Ca3In2O6 [Pbam] was studied in DFT-r2SCAN, where its density equals 5.06 g/cm³, its energy above competing phases equals 55 meV/atom and its cohesive energy equals 5.11 eV/atom.